First-principles data

formula, symmetry, functional, result
Y4Ir4Ga, C2/m, r²SCAN, interband ε_2 at 0.5 eV 60; interband ε_2 at 0.75 eV 40; interband ε_2 at 1 eV 33; interband ε_2 at 1.25 eV 29; interband ε_2 at 1.5 eV 27; interband ε_2 at 2 eV 18
tetragonal ordered CaMg0.75Zn0.25, P4/mmm, r²SCAN, interband ε_2 at 3 eV 5.4; interband ε_2 at 5 eV 2.3
tetragonal La2ZnGa, P4/mmm, r²SCAN, interband ε_2 at 0.5 eV 34; interband ε_2 at 0.75 eV 32; interband ε_2 at 1 eV 42; interband ε_2 at 1.25 eV 43; interband ε_2 at 1.5 eV 32; interband ε_2 at 2 eV 22
cubic GaAlSn, F-43m, r²SCAN, interband ε_2 at 0.5 eV 726; interband ε_2 at 0.75 eV 219; interband ε_2 at 1 eV 79; interband ε_2 at 1.25 eV 41; interband ε_2 at 1.5 eV 35; interband ε_2 at 2 eV 11